Simulation summary

DFT-r2SCAN predicts that MnB2 (Pmmn) has a bare intraband plasma frequency ħω_p of 2.18 eV, a solar absorptivity of the opaque material of 53 %, a fraction of daylight transmitted by a 10-nm-thick film of 23 % and an average interband ε₂ between 800 and 2500 nm of 21. DFT-r2SCAN gives Y2Ni3Rh (No. 166) a bare intraband plasma frequency ħω_p of 3.73 eV, a lowest plasmon energy ħω_pl of 10.58 eV, a plasmonic FOM (−Re ε/Im ε) at 633 nm of 0.06, a solar absorptivity of the opaque material of 38 %, a fraction of daylight transmitted by a 10-nm-thick film of 19 % and an energy width ΔE of the hyperbolic window of 0.00 eV. DFT-r2SCAN gives Co3FeN4 (No. 121) a bare intraband plasma frequency ħω_p of 3.92 eV, a minimum Drude plasma frequency over polarization directions of 3.53 eV, a lowest plasmon energy ħω_pl of 10.10 eV, a plasmonic FOM (−Re ε/Im ε) at 633 nm of 0.45, a solar absorptivity of the opaque material of 31 % and a fraction of daylight transmitted by a 10-nm-thick film of 19 %. DFT-r2SCAN predicts that SrCu6Ga6 (No. 71) has a bare intraband plasma frequency ħω_p of 5.17 eV, a minimum Drude plasma frequency over polarization directions of 4.57 eV, a lowest plasmon energy ħω_pl of 13.99 eV, a plasmonic FOM (−Re ε/Im ε) at 633 nm of 0.40, a solar absorptivity of the opaque material of 31 % and a fraction of daylight transmitted by a 10-nm-thick film of 16 %. DFT-r2SCAN predicts that La2Cu5Ge3 (No. 72) has a bare intraband plasma frequency ħω_p of 3.15 eV, a minimum Drude plasma frequency over polarization directions of 3.07 eV, a lowest plasmon energy ħω_pl of 14.06 eV, a plasmonic FOM (−Re ε/Im ε) at 633 nm of 0.18, a solar absorptivity of the opaque material of 42 % and a fraction of daylight transmitted by a 10-nm-thick film of 37 %. DFT-r2SCAN predicts that Mn3Co3Ga2 (No. 47) has a bare intraband plasma frequency ħω_p of 4.09 eV, a minimum Drude plasma frequency over polarization directions of 3.81 eV, a lowest plasmon energy ħω_pl of 17.35 eV, a plasmonic FOM (−Re ε/Im ε) at 633 nm of 0.09, a solar absorptivity of the opaque material of 40 % and a fraction of daylight transmitted by a 10-nm-thick film of 24 %. DFT-r2SCAN gives LaMgNiAl (Amm2) a bare intraband plasma frequency ħω_p of 3.01 eV, a minimum Drude plasma frequency over polarization directions of 2.80 eV, a lowest plasmon energy ħω_pl of 12.96 eV, a plasmonic FOM (−Re ε/Im ε) at 633 nm of 0.01, a solar absorptivity of the opaque material of 41 % and a fraction of daylight transmitted by a 10-nm-thick film of 19 %. DFT-r2SCAN gives NbO-type WN a bare intraband plasma frequency ħω_p of 5.53 eV, a lowest plasmon energy ħω_pl of 14.68 eV, a solar absorptivity of the opaque material of 49 %, a fraction of daylight transmitted by a 10-nm-thick film of 21 % and an average interband ε₂ between 800 and 2500 nm of 5.7. DFT-r2SCAN gives Sr3In (No. 123) a bare intraband plasma frequency ħω_p of 3.43 eV, a lowest plasmon energy ħω_pl of 8.72 eV, a plasmonic FOM (−Re ε/Im ε) at 633 nm of 1.3, a solar absorptivity of the opaque material of 34 %, a fraction of daylight transmitted by a 10-nm-thick film of 61 % and an energy width ΔE of the hyperbolic window of 0.00 eV. DFT-r2SCAN predicts that Pt2Zn3 (No. 12) has a bare intraband plasma frequency ħω_p of 6.87 eV, a minimum Drude plasma frequency over polarization directions of 5.92 eV, a lowest plasmon energy ħω_pl of 15.42 eV, a plasmonic FOM (−Re ε/Im ε) at 633 nm of 0.29, a solar absorptivity of the opaque material of 35 % and a fraction of daylight transmitted by a 10-nm-thick film of 31 %. DFT-r2SCAN predicts that Li2PtP2 (P4/mbm) has a bare intraband plasma frequency ħω_p of 3.82 eV, a minimum Drude plasma frequency over polarization directions of 2.70 eV, a lowest plasmon energy ħω_pl of 18.69 eV, a solar absorptivity of the opaque material of 67 %, a fraction of daylight transmitted by a 10-nm-thick film of 64 % and an energy width ΔE of the hyperbolic window of 0.00 eV. DFT-r2SCAN predicts that Tb3Cu4Si4 (No. 71) has a bare intraband plasma frequency ħω_p of 3.15 eV, a minimum Drude plasma frequency over polarization directions of 2.43 eV, a lowest plasmon energy ħω_pl of 15.94 eV, a solar absorptivity of the opaque material of 51 %, a fraction of daylight transmitted by a 10-nm-thick film of 26 % and an energy width ΔE of the hyperbolic window of 0.00 eV.